When Ba on Al's site in InAl3P4 (P-43m) (an ordered alloy) is calculated with r²SCAN with HSE06 band edges + a polaron self-interaction correction (remark: this method missed its lab check on levels), the zero phonon line (electron capture at charge 0) is 1.32 eV, the relaxation energy (electron capture at charge 0) is 0.29 eV, the mean phonon energy (electron capture at charge 0) is 26 meV, the classical barrier to nonradiative capture (electron capture at charge 0) is 0.94 eV and the emission width at 300 K (electron capture at charge 0) is 0.30 eV. We ran GGA-PBEsol on Y-doped monoclinic Hf0.25Zr0.75O2 (P21/c) with Y on 12.5% of cation sites and charge-compensating vacancies on 3.12% of O sites (stress-free, one quasi-random Zr21Hf7Y4O62 cell) (remark: not checked against measurements; a more distorted form of the stress-free polar phase is lower) and found that its energy relative to the polar Pca21 phase is -46.2 meV per formula unit. We ran r²SCAN on substitutional Co on the Si site at the Lomer dislocation core in Si (Fd-3m) (Burgers vector 1/2⟨110⟩, line along ⟨110⟩, glide plane (001), core structure: 5/7 ring, one defect per 15.4 Å of line) (remark: the crystal between the cell's cores is strongly sheared) and found that its distance from Co to its nearest atom (in the bulk, charge -1) is 2.25 Å, its Löwdin charge of Co (in the bulk, charge -1) is 0.56 e and its Hirshfeld moment of Co (in the bulk, charge -1) is 1.35 μB. We ran RPBE//rev-vdW-DF2 on the reaction Ni(CH2CHCH2)(Cp)* → Ni(cyclo[CCHCHCHCH])(CH2CHCH2)* + H* on Al/Ni-terminated NiAl(110) precovered with 0.6 Ni(Cp) per nm² (1.64 nm² cell) (remark: an adsorbate's ring lies on the surface, and has nearly left its metal; DFT didn't follow the whole path) and found that its reverse activation barrier from the separately adsorbed products is 1.16 eV. We ran PBEsol on HSE06 geometries on Rh on Ti's site in tetragonal SrTiO3 (I4/mcm) (charge +1, spin 1, about C1 symmetry, nucleus: O with 1 Rh at 1.86 Å, 1 Ti at 2.16 Å and 2 Sr at 2.69 Å, 1.86 Å from the atom with the most spin) (remark: some of the distortion may be the host's own) and found that its isotropic ¹⁷O hyperfine coupling a is -4.83 MHz, its axial ¹⁷O hyperfine coupling b (A∥ = a + 2b) is 12.6 MHz, its quadrupole coupling eQVzz/h of ¹⁷O is -3.28 MHz and its net spin on the atom (in its Voronoi cell) is 0.331 electrons. When a Sb substitutional on Zn in MgZn3Se4 (P-43m) (an ordered alloy) is calculated with DD-RSH-CAM, the distance from the Sb atom to its nearest neighbour, Se (charge +3) is 2.51 Å, the displacement of the Sb atom from the lattice site (charge +3) is 0.01 Å, the distance from the Sb atom to its nearest neighbour, Se (charge +2) is 2.64 Å, the displacement of the Sb atom from the lattice site (charge +2) is 0.01 Å, the distance from the Sb atom to its nearest neighbour, Se (charge +1) is 2.73 Å and the displacement of the Sb atom from the lattice site (charge +1) is 0.01 Å. When an O substitutional on As in luzonite Ga3AlAs4 (an ordered alloy) is calculated with r²SCAN with HSE06 band edges (remark: this method missed its lab check), the transition level above valence band (+1/-1) is 0.98 eV and the transition level below conduction band (+1/-1) is 0.69 eV. We ran ωB97M-V/SMD//B3LYP-D4 on the first transition state in the aqueous cleavage of the Si-Si bond of SiF3-SiH2OH (a cluster model of silicon) by HF (3 further explicit waters, etchant at 1 mol/L, associative path; at this point: Si-F forms, Si-O forms and H transfer) and found that its Si-Si Wiberg bond order (bond to the leaving group) is 0.87, its intrinsic atomic orbital charge on the central Si is 1.63 e and its intrinsic atomic orbital charge on the leaving Si is 0.73 e. We ran r²SCAN on r²SCAN+rVV10 geometries on intact adsorbed H2S on hydroxylated wurtzite ZnO(0001), with 5.6 bridging OH per nm² (coverage 0.92 per nm²) (remark: the slab has an unscreened polarization field; at best metastable, as a reacted form is lower; a bond of the surface opens) and found that its shift of the vacuum level by the adsorbate (relative to the adsorbate-free surface) is 0.74 eV. When the reaction AlH(N(CH3)3)* → Al(N(CH3)3)* + H* on Al-terminated D023-ZrAl3(110) is calculated with harmonic transition-state theory on optB88-vdW//rev-vdW-DF2 (remark: the same calculation in rev-vdW-DF2 missed its lab check on barriers), the log10 of the forward rate constant in s⁻¹ (200 °C) is 9.2, the log10 of the forward rate constant in s⁻¹ (300 °C) is 9.9, the log10 of the forward rate constant in s⁻¹ (400 °C) is 10.4 and the log10 of the backward rate constant in s⁻¹ (300 °C, per site at unit coverages) is 10.2. When the reaction SiH3CH3* → SiH2CH3* + H* on Si-terminated PtSi(011) (axes b < a < c) precovered with 3.8 CH3 per nm² (1.58 nm² cell) is calculated with rev-vdW-DF2, the Si-H distance in the transition state (breaking bond) is 1.71 Å, the magnitude of the transition state's imaginary frequency (rigid slab) is 241 cm-1, the net Bader charge on the adsorbate in the transition state is -0.21 e and the zero-point correction to the forward barrier is -0.05 eV. We ran RPBE//rev-vdW-DF2 on an adlayer of Cp on Al/Cu-terminated η2-CuAl(001) (axes b < c < a) (1.48 nm² cell) (remark: not checked against measurements) and found that its mean formation energy per adsorbate (0.7 per nm², against CH4(g) and H2(g)) is 6.17 eV, its mean formation energy per adsorbate (1.4 per nm², against CH4(g) and H2(g)) is 6.23 eV, its mean formation energy per adsorbate (2.0 per nm², against CH4(g) and H2(g)) is 6.30 eV, its mean formation energy per adsorbate (2.7 per nm², against CH4(g) and H2(g)) is 6.36 eV, its mean formation energy per adsorbate (3.4 per nm², against CH4(g) and H2(g)) is 6.64 eV and its mean formation energy per adsorbate (4.1 per nm², against CH4(g) and H2(g)) is 6.87 eV. We ran DD-PBE0 on HSE06 geometries on a Mn substitutional on Si in Si2N2O (Cmc21) (charge -2, spin 5/2, about C1 symmetry, nucleus: Si with 1 O at 1.56 Å and 3 N at 1.75 Å, 3.13 Å from the atom with the most spin) (remark: the isotropic part lacks core polarization) and found that its isotropic ²⁹Si hyperfine coupling a is -4.62 MHz and its axial ²⁹Si hyperfine coupling b (A∥ = a + 2b) is -0.52 MHz. We ran binary-encounter-Bethe (BEB) theory on G0W0 levels//ωB97X-D3(BJ) on gaseous TiH(NHMe)3 (name: hydridotris(methylamido)titanium) (remark: not checked against measurements) and found that its electron-impact ionization rate coefficient (Maxwellian electrons, kT = 2 eV) is 8.5e-16 m³/s, its electron-impact ionization rate coefficient (Maxwellian electrons, kT = 3 eV) is 5.9e-15 m³/s, its electron-impact ionization rate coefficient (Maxwellian electrons, kT = 5 eV) is 3.4e-14 m³/s and its electron-impact ionization rate coefficient (Maxwellian electrons, kT = 10 eV) is 1.6e-13 m³/s. When the second transition state in the aqueous cleavage of the Si-N bond of Si(NH2)2-NH in the ring Si(NH2)2NH(SiH2NH)3 (a cluster model of silicon nitride) by acid hydrolysis with H3O⁺ (3 further explicit waters, etchant at 1 mol/L, associative path; at this point: H transfer) is calculated with B3LYP-D4/C-PCM, the Si-N distance (bond to the leaving group) is 1.745 Å and the magnitude of the imaginary frequency is 478 cm-1. When AlN in the NaCl (B1) structure containing 25% magnesium and 25% tin on the metal sites (stress-free, one quasi-random Al24Mg12Sn12N48 cell) is calculated with r²SCAN+rVV10 (remark: the same calculation in HSE06 missed its lab check), the calculated band gap (counting any defect levels) is 3.24 eV. When randomly placed Ti atoms on Al sites in Al3Ti (I4/mmm) (D022 structure, 12.0 per 100 lattice sites, or 16% of the Al sites, begun with parallel moments, atoms at rest, averaged over directions, two spin channels in parallel) is calculated with r²SCAN + Kubo-Greenwood on PBEsol geometries (remark: spin mixing could raise it; from only two cells; this functional tends to overestimate metals' moments; relaxed without spin), the residual resistivity is 196 μΩ cm and the residual resistivity per defect concentration is 16 μΩ cm per % of sites. We ran HSE06 (partly with r²SCAN force constants) + T-matrix and Boltzmann transport on a B interstitial defect in zinc blende AlP (F-43m) (charge +1, no free-carrier scattering, 1e20 defects/cm³) (remark: the same calculation in r2SCAN missed its lab check on dopants that give free carriers; the defect's scattering is probably a little low; from a small supercell, whose images affect the defect strongly) and found that its lattice thermal conductivity at 200 K is 66.6 W/(m K), its lattice thermal conductivity at 400 K is 37.7 W/(m K) and its lattice thermal conductivity at 600 K is 27.0 W/(m K). We ran r²SCAN on an H interstitial defect near the HfO2–GaAs(110) interface (1.7 Å into the amorphous HfO2 from interface 2, the lower (110) face of GaAs against HfO2, bonded to 1 O at charge +1, bonded to 1 Ga + 1 Hf at charge -1, Fermi level at the VBM of GaAs, against H2 molecules) (remark: one site in one model; its depth differs with its charge; not checked against measurements) and found that its formation energy (charge -1) is 0.90 eV. When the reaction Ru(dmpd)2* → Ru(CH3C(CH)CHC(CH2)CH3)(dmpd)* + H* on Ru(0001) (dmpd: 2,4-dimethylpentadienyl) is calculated with harmonic transition-state theory on optB88-vdW//rev-vdW-DF2 (remark: the same calculation in rev-vdW-DF2 missed its lab check on barriers), the log10 of the forward rate constant in s⁻¹ (200 °C) is 11.5, the log10 of the forward rate constant in s⁻¹ (300 °C) is 11.8, the log10 of the forward rate constant in s⁻¹ (400 °C) is 12.0 and the log10 of the backward rate constant in s⁻¹ (300 °C, per site at unit coverages) is -13.1. We ran r²SCAN on an O atom (bonded to 3 Ga; 3.09 Å from the defect) at an O vacancy (charge 0; the missing O was bonded to 2 In and 2 Ga; nearest metals Ga at 1.6 Å, Ga at 1.7 Å, In at 2.6 Å, In at 2.8 Å and Ga at 3.4 Å) in non-crystalline In-Ga oxide of metal composition In:Ga = 2:1 (remark: such values missed their lab check; a learned potential made the glass; includes a lasting rearrangement of the glass) and found that its quadrupole coupling C_Q of ¹⁷O is 6.60 MHz and its field-gradient asymmetry η is 0.40. We ran RPBE on TiO2 (I41/amd) (anatase structure, in shear on (011) along [100], other stresses relaxed) (remark: past the peak, where the crystal may have given way) and found that its true shear stress (at 17.5% shear strain) is 8.03 GPa. When a Li interstitial defect paired with a Ba substitutional on Hf in monoclinic HfO2 (charge 0, spin 1/2, about C1 symmetry, nucleus: O with 1 O at 2.06 Å and 3 Hf at 2.13 to 2.30 Å, with the most spin) is calculated with HSE (remark: this charge is never the stable one), the principal ¹⁷O hyperfine value (smallest in size) is 19.8 MHz, the principal ¹⁷O hyperfine value (middle in size) is 21.5 MHz, the principal ¹⁷O hyperfine value (largest in size) is -276 MHz and the core-polarization part of the isotropic ¹⁷O hyperfine coupling is 85.0 MHz. When a Be interstitial defect paired with a Zn substitutional on Ga in wurtzite GaN (P63mc) (charge +1, Cs symmetry, local vibrational mode: the highest of 7) is calculated with PBEsol at r²SCAN's lattice, the harmonic wavenumber is 876 cm-1.